Simulation summary

crystal & case & functional & remark & reaction energy (each species adsorbed separately) [eV] \\
\hline
dissociation of adsorbed CH$_{3}$OH into CH$_{2}$OH* and H* on Ru(0001) bearing 1.3 2,4-dimethylpentadienyl per nm² & 1.59 nm² cell, dmpd: 2,4-dimethylpentadienyl & r2SCAN+rVV10//rev-vdW-DF2 & not checked against measurements & -0.20 \\
the reaction Ni(iPr-amd)2* → Ni(CH3CH(CH3)NC(CH3)NC(CH3)CH3)(iPr-amd)* + H* on Al-terminated Ni2Al3(10-11) & iPr-amd: N,N'-diisopropylacetamidinate & rev-vdW-DF2 & this method puts whole depositions too far uphill & -0.07 \\
dissociation of adsorbed SiH$_{2}$Cl$_{2}$ into adsorbed SiH$_{2}$Cl and Cl on the Co-covered, Si-terminated CoSi$_{2}$(111) surface (5.4 Co nm⁻²) & 1.12 nm² cell & RPBE//rev-vdW-DF2 & not checked against measurements; an adsorbed state may be short-lived; it may split as it lands & -0.25 \\
the reaction SiF3* → SiF2* + F* on Ir(100) & - & optB88-vdW//rev-vdW-DF2 & not checked against measurements & 0.80 \\